crystal; symmetry; system; functional; result
TiV5Mn4; P4/mmm; -; r2SCAN; density of states within about 0.2 eV of the Fermi energy 0.486 states/eV per atom
MgCd3Te4; Pm; -; HSE12s; "calculated largest energy gap near the Fermi level 1.975 eV; calculated energy gap between occupied and unoccupied states 1.975 eV"
CrSrBaO₄; P2₁/m, no. 11; -; r2SCAN+rVV10; maximum local spin moment 1.553 μB
(100) PbB₂Se₄ surface; I422, no. 97; thickness t = 3.7 Å; r2SCAN; E_vac − E_VBM 5.43 eV